{"formula": "rock-salt CsI", "case": "(001)-oriented surface, 15.6 Å thick film", "xc": "PBE", "E_vac − E_VBM [eV]": 5.16, "observed": "CsI (Pm-3m): ionisation energy 6.45 eV (photoelectric threshold)"}
{"formula": "Ge2Sb2S5", "sg": "P-3m1", "case": "freestanding sheet, 1-layer", "xc": "rev-vdW-DF2", "E_vac − E_VBM [eV]": 5.77}
{"formula": "CdZnSSe", "sg": "Pmc2_1", "case": "(010)-oriented surface, 21.1 Å thick film", "xc": "LDA", "E_vac − E_VBM [eV]": 5.87}
{"formula": "InGa3Se4", "sg": "Cm", "case": "freestanding sheet, thickness of 2 layers", "xc": "HSE06@PBE", "remark": "doubtful", "E_vac − E_VBM [eV]": 5.84}
{"formula": "Ga2SSe", "case": "sheet", "xc": "HSE06", "remark": "doubtful", "E_vac − E_VBM [eV]": 6.62}
{"formula": "Ga2AlPAs2", "sg": "I-4m2", "case": "(100)-oriented surface, 7.9 Å thick film", "xc": "PBE", "E_vac − E_VBM [eV]": 5.20}
{"formula": "Ti2N2O", "sg": "Cmc21", "case": "(010) surface, 9.0 Å film", "xc": "LDA", "E_vac − E_VBM [eV]": 4.93}
{"formula": "AlTaO4", "sg": "C2/m", "case": "(110) surface, 10.9 Å film", "xc": "PBE0@PBE", "E_vac − E_VBM [eV]": 8.63}
{"formula": "PdSeS", "sg": "Pca2_1", "case": "(100)-oriented surface, 8.5 Å thick film", "xc": "PBE", "E_vac − E_VBM [eV]": 5.10}
{"formula": "GeSb2Se2Te2", "sg": "R3m", "case": "freestanding sheet, 1-layer", "xc": "r2SCAN+rVV10", "remark": "doubtful", "E_vac − E_VBM [eV]": 4.75}
{"formula": "PbCl2-type SrF2", "case": "(001)-oriented surface, 14.8 Å thick film", "xc": "PBEsol", "E_vac − E_VBM [eV]": 7.23, "observed": "SrF2 (Fm-3m): ionisation energy 10.96 eV (printed as work function, counted from valence band top)"}
{"formula": "CsNa2BO3", "sg": "Pmmn", "case": "(100)-oriented surface, 14.7 Å thick film", "xc": "HSE06@PBE", "E_vac − E_VBM [eV]": 5.48}
{"formula": "ZnSnN2", "sg": "R3m", "case": "(11-20)-oriented surface, 8.5 Å thick film", "xc": "PBE", "E_vac − E_VBM [eV]": 5.13}
{"formula": "AlInGa4Se6", "case": "freestanding sheet", "xc": "LAK", "remark": "doubtful", "E_vac − E_VBM [eV]": 6.12}
{"formula": "Ga2BAsSb2", "sg": "Imm2", "case": "(100)-oriented surface, 4.0 Å thick film", "xc": "LDA", "E_vac − E_VBM [eV]": 4.94}
{"formula": "ZrO2", "sg": "Pca21", "case": "(100) surface, 10.5 Å film", "xc": "HSE06@PBE", "E_vac − E_VBM [eV]": 8.54}
{"formula": "ScSbSeTe2", "sg": "Cm", "case": "freestanding sheet, thickness of 2 layers", "xc": "PBE+D3(BJ)", "E_vac − E_VBM [eV]": 4.75}
{"formula": "Tl2O", "sg": "R-3m", "case": "freestanding sheet, thickness of 2 layers", "xc": "PBE+D3", "E_vac − E_VBM [eV]": 4.69}
{"formula": "In3PAs2", "sg": "I-4m2", "case": "(100)-oriented surface, 4.3 Å thick film", "xc": "HSE06", "E_vac − E_VBM [eV]": 5.52}
{"formula": "GeSb2Te4", "sg": "R3m", "case": "freestanding sheet, 1-layer", "xc": "rev-vdW-DF2", "remark": "doubtful", "E_vac − E_VBM [eV]": 5.32}
{"formula": "CdHgSTe", "sg": "R3m", "case": "(11-20)-oriented surface, 6.7 Å thick film", "xc": "r2SCAN", "E_vac − E_VBM [eV]": 5.60}
{"formula": "wurtzite BP", "case": "(10-10)-oriented surface, 5.5 Å thick film", "xc": "PBE", "E_vac − E_VBM [eV]": 5.47}
{"formula": "LuTlAsCl", "sg": "R3m", "case": "sheet, 2 layers", "xc": "PBE+D3(BJ)", "remark": "doubtful", "E_vac − E_VBM [eV]": 5.01}
{"formula": "SiS2", "sg": "P4_2/nmc", "case": "freestanding sheet, thickness of 4 layers", "xc": "r2SCAN+D3(BJ)", "E_vac − E_VBM [eV]": 5.85}